Calculated properties

With binary-encounter-Bethe (BEB) theory on G0W0 levels//ωB97X-D3(BJ), we obtain for gaseous AlH2(NEt2) (name: (diethylamido)dihydridoaluminium) (remark: not checked against measurements) an E(σ_max) for electron-impact ionization of 70 eV.
With binary-encounter-Bethe (BEB) theory on G0W0 levels//ωB97X-D3(BJ), we obtain for gaseous AlH(NH2) (name: amidohydridoaluminium) (remark: not checked against measurements) an E(σ_max) for electron-impact ionization of 60 eV.
Calculations on gaseous GeMe(SiH3) (name: methyl(silyl)germanium) with binary-encounter-Bethe (BEB) theory on G0W0 levels//ωB97X-D3(BJ) (remark: not checked against measurements) yield an E(σ_max) for electron-impact ionization of 56 eV.
Calculations on gaseous Sn(OH)(iPr-amd) (name: (N,N'-diisopropylacetamidinato)(hydroxo)tin) with binary-encounter-Bethe (BEB) theory on G0W0 levels//ωB97X-D3(BJ) (remark: not checked against measurements) yield an E(σ_max) for electron-impact ionization of 73 eV.
Calculations on gaseous GeF(dmamp) (name: (1-dimethylamino-2-methyl-2-propoxo)fluorogermanium) with binary-encounter-Bethe (BEB) theory on G0W0 levels//ωB97X-D3(BJ) (remark: not checked against measurements) yield an E(σ_max) for electron-impact ionization of 78 eV.
Calculations on gaseous InOF (name: fluorooxoindium) with binary-encounter-Bethe (BEB) theory on G0W0 levels//ωB97X-D3(BJ) (remark: not checked against measurements) yield an E(σ_max) for electron-impact ionization of 98 eV.
With binary-encounter-Bethe (BEB) theory on G0W0 levels//ωB97X-D3(BJ), we obtain for gaseous N2H2 (name: diazene) (remark: not checked against measurements) an E(σ_max) for electron-impact ionization of 85 eV.
Calculations on gaseous GeH2I2 (name: diiodogermane) with binary-encounter-Bethe (BEB) theory on G0W0 levels//ωB97X-D3(BJ) (remark: not checked against measurements) yield an E(σ_max) for electron-impact ionization of 54 eV.
With binary-encounter-Bethe (BEB) theory on G0W0 levels//ωB97X-D3(BJ), we obtain for gaseous Me-amd (name: the neutral radical of the N,N'-dimethylacetamidinato ligand) (remark: not checked against measurements) an E(σ_max) for electron-impact ionization of 76 eV.
With binary-encounter-Bethe (BEB) theory on G0W0 levels//ωB97X-D3(BJ), we obtain for gaseous PCl2(NiPr2) (name: dichloro(diisopropylamino)phosphine) (remark: not checked against measurements) an E(σ_max) for electron-impact ionization of 71 eV.
Calculations on gaseous Ge(SH) (name: (sulfanyl)germanium) with binary-encounter-Bethe (BEB) theory on G0W0 levels//ωB97X-D3(BJ) (remark: not checked against measurements) yield an E(σ_max) for electron-impact ionization of 52 eV.
Calculations on gaseous SiMeCl2 (name: dichloro(methyl)silicon) with binary-encounter-Bethe (BEB) theory on G0W0 levels//ωB97X-D3(BJ) (remark: not checked against measurements) yield an E(σ_max) for electron-impact ionization of 66 eV.
With binary-encounter-Bethe (BEB) theory on G0W0 levels//ωB97X-D3(BJ), we obtain for gaseous SnMe3 (name: trimethyltin) (remark: not checked against measurements) an E(σ_max) for electron-impact ionization of 64 eV.
Calculations on gaseous Si2H5(NiPr2) (name: (diisopropylamino)disilane) with binary-encounter-Bethe (BEB) theory on G0W0 levels//ωB97X-D3(BJ) (remark: not checked against measurements) yield an E(σ_max) for electron-impact ionization of 68 eV.
Calculations on gaseous PMe2(iPr) (name: isopropyldimethylphosphine) with binary-encounter-Bethe (BEB) theory on G0W0 levels//ωB97X-D3(BJ) (remark: not checked against measurements) yield an E(σ_max) for electron-impact ionization of 68 eV.
Calculations on gaseous PH2Et (name: ethylphosphine) with binary-encounter-Bethe (BEB) theory on G0W0 levels//ωB97X-D3(BJ) (remark: not checked against measurements) yield an E(σ_max) for electron-impact ionization of 66 eV.